Calculated properties

According to r2SCAN, BaIr2B2 [I4/mmm] has a plasma energy of 3.2 eV, a root mean square Fermi speed of 0.57 ×10⁶ m/s, a coupling weighted logarithmic mean phonon energy of 24 meV, a coupling weighted root mean square phonon energy of 37 meV, a lambda times mean square phonon energy of 420 meV² and a phonon energy below which half of lambda lies of 23 meV.
At the r2SCAN level, Ag2Au3 [I4/mmm] shows a plasma energy (a) of 8.9 eV and a plasma energy (c) of 7.5 eV.
At the r2SCAN level, BaLa2Te3 [P-3m1] shows a plasma energy of 2.7 eV, a root mean square Fermi speed of 0.45 ×10⁶ m/s, a coupling weighted logarithmic mean phonon energy of 9.5 meV, a coupling weighted root mean square phonon energy of 11 meV, a lambda times mean square phonon energy of 36 meV² and a phonon energy below which half of lambda lies of 9.4 meV.
At the r2SCAN level, TiBe [Pm-3m] shows a plasma energy of 2.5 eV, a root mean square Fermi speed of 0.35 ×10⁶ m/s, a coupling weighted logarithmic mean phonon energy of 24 meV, a coupling weighted root mean square phonon energy of 33 meV, a lambda times mean square phonon energy of 120 meV² and a phonon energy below which half of lambda lies of 22 meV.
According to PBEsol + SOC, Hf2TiN [Immm] has a plasma energy of 3.7 eV, a root mean square Fermi speed of 0.38 ×10⁶ m/s, a coupling weighted logarithmic mean phonon energy of 19 meV, a coupling weighted root mean square phonon energy of 28 meV, a lambda times mean square phonon energy of 270 meV² and a phonon energy below which half of lambda lies of 17 meV.
At the r2SCAN level, SrLaAg2Ge2 [P-3m1] shows a plasma energy of 2.9 eV, a root mean square Fermi speed of 0.42 ×10⁶ m/s, a states of both spins at Fermi level of 0.46 per eV per atom, an electron phonon coupling lambda of 0.38, a transport electron phonon coupling of 0.40 and a phonon energy below which half of the transport coupling lies of 11 meV.
According to PBEsol + SOC, La3NiPd2Sn3 [P-62m] has a plasma energy of 2.0 eV, a root mean square Fermi speed of 0.37 ×10⁶ m/s, a states of both spins at Fermi level of 0.24 per eV per atom, an electron phonon coupling lambda of 0.14, a transport electron phonon coupling of 0.14 and a phonon energy below which half of the transport coupling lies of 12 meV.
At the PBEsol + SOC level, dihafnium nitride [P-3m1] shows a plasma energy of 4.2 eV, a root mean square Fermi speed of 0.33 ×10⁶ m/s, a coupling weighted logarithmic mean phonon energy of 17 meV, a coupling weighted root mean square phonon energy of 28 meV, a lambda times mean square phonon energy of 490 meV² and a phonon energy below which half of lambda lies of 15 meV.